Simulation summary

With PBEsol+D3(BJ), we obtain for Ag2La4As4SO (No. 8) (remark: doubtful: it includes the strain energy of another functional's geometry) a formation energy per atom of -1.44 eV atom⁻¹.